Computed values

| Formula | Space group | System | Method | Substitution energy [eV] |
|---|---|---|---|---|
| Zr6C2NSe3 | #12 | chlorine dopant on a selenium site (site 1 of 2), substituted fraction x = 1/9 | PBEsol | 0.33 |
| YRh2Ga2 | #67 | tin dopant on a gallium site (4-fold site), substituted fraction x = 1/12 | PBEsol | 0.33 |